{"compound": "tetragonal (P42/nmc) Hf0.5Zr0.5O2 with Al on 3.12% of the cation sites, Ga on 3.12% of the cation sites and compensating vacancies on 1.56% of the O sites", "system": "stress-free, one quasi-random Hf15Zr15AlGaO63 cell", "method": "DFT-LDA", "remark": "not checked against measurements; the cell is held, and may deform if free", "mean electronic dielectric constant": 5.30}
{"compound": "polar orthorhombic (Pca21) ZrO2 with Al on 12.5% of the cation sites and Ta on 12.5% of the cation sites", "system": "cell and ions relaxed to zero stress, single Zr24Al4Ta4O64 SQS cell", "method": "DFT (r2SCAN)", "remark": "not checked against measurements", "mean electronic dielectric constant": 4.86}
{"compound": "Si-substituted Hf0.5Zr0.5O2 (monoclinic, P21/c) with a Si cation fraction of 3.12%", "system": "cell and ions relaxed to zero stress, single Zr16Hf15SiO64 SQS cell", "method": "DFT (PBEsol)", "remark": "not checked against measurements", "mean electronic dielectric constant": 5.09}
{"compound": "Hf0.5Zr0.5O2 in the tetragonal P42/nmc structure with Ga replacing 12.5% of the cations, charge-balanced by vacancies on 3.12% of the O sites", "system": "+2% biaxial strain relative to the polar phase's (001) plane, lowest-energy orientation for this phase, one Hf14Zr14Ga4O62 SQS cell", "method": "DFT (PBEsol)", "remark": "not checked against measurements; the tetragonal cell is distorted, and is tetragonal only on average", "mean electronic dielectric constant": 5.06}
{"compound": "polar orthorhombic (Pca21) ZrO2 with Sb on 12.5% of the cation sites and compensating vacancies on 3.12% of the O sites", "system": "stress-free, one quasi-random Zr28Sb4O62 cell", "method": "r²SCAN+rVV10", "remark": "not checked against measurements", "mean electronic dielectric constant": 5.24}
{"compound": "P42/nmc-phase ZrO2 with 1.56% O-site vacancies left uncompensated", "system": "coherent with the polar phase's (001) plane at +2% biaxial strain, in its own energetically preferred orientation, Zr32O63 simulation cell", "method": "r²SCAN+rVV10", "remark": "not checked against measurements; the tetragonal cell is distorted, and is tetragonal only on average", "mean electronic dielectric constant": 4.99}
{"compound": "Pca2_1 ZrO2:(La,Ce) with 6.25% La and 3.12% Ce on the cation sublattice and 1.56% charge-compensating V_O on the O sublattice", "system": "cell and ions relaxed to zero stress, single Zr29La2CeO63 SQS cell", "method": "DFT (r2SCAN)", "remark": "not checked against measurements", "mean electronic dielectric constant": 5.05}
{"compound": "Pca2_1 HfO2:(Y,Ti) with 12.5% Y and 6.25% Ti on the cation sublattice and 3.12% charge-compensating V_O on the O sublattice", "system": "cell and ions relaxed to zero stress, single Hf26Y4Ti2O62 SQS cell", "method": "r²SCAN+rVV10", "remark": "not checked against measurements; the polar phase is strongly distorted", "mean electronic dielectric constant": 4.70}
{"compound": "Ca-doped monoclinic Hf0.5Zr0.5O2 (P21/c) with Ca on 6.25% of cation sites and charge-compensating vacancies on 3.12% of O sites", "system": "cell and ions relaxed to zero stress, single Hf15Zr15Ca2O62 SQS cell", "method": "hybrid DFT (HSE06)", "remark": "not checked against measurements", "mean electronic dielectric constant": 4.27}
{"compound": "tetragonal (P42/nmc) Hf0.5Zr0.5O2 with Gd on 6.25% of the cation sites and F on 3.12% of the anion sites", "system": "stress-free, one quasi-random Hf15Zr15Gd2O62F2 cell", "method": "DFT-LDA", "remark": "not checked against measurements", "mean electronic dielectric constant": 5.28}
{"compound": "tetragonal Hf0.5Zr0.5O2 (P42/nmc) whose cation sites are 6.25% Al and 6.25% Sc and whose O sites are 3.12% vacant for charge compensation", "system": "cell and ions relaxed to zero stress, single Hf14Zr14Al2Sc2O62 SQS cell", "method": "DFT-LDA", "remark": "not checked against measurements; the tetragonal cell is distorted, and is tetragonal only on average; the cell is held, and may deform if free", "mean electronic dielectric constant": 5.16}
{"compound": "tetragonal (P42/nmc) ZrO2 doped with La on 6.25% of the cation sites, with compensating vacancies on 1.56% and uncompensated vacancies on 3.12% of the O sites", "system": "cell and ions relaxed to zero stress, single Zr30La2O61 SQS cell", "method": "hybrid DFT (HSE06)", "remark": "not checked against measurements", "mean electronic dielectric constant": 5.03}